crystal & symmetry & system & functional & remark & electron work function [eV] \\
\hline
NbRuCu(110) slab & I4mm, No. 107 & 6.8 Å thick & r2SCAN+D3(BJ)-ATM & - & 4.64 \\
Ta$_3$W$_4$Cr(110) slab & P4/mmm, No. 123 & 11.1 Å thick & SOGGA & - & 4.76 \\
Y$_2$GeAs(001) slab & Cmcm, No. 63 & 7.9 Å thick & HSE06 hybrid DFT & doubtful: this k-mesh is coarse for a metal & 3.23 \\
Ca$_4$Ag$_2$InGa(11-20) slab & R-3m, No. 166 & 5.2 Å thick & r2SCAN meta-GGA & - & 3.03 \\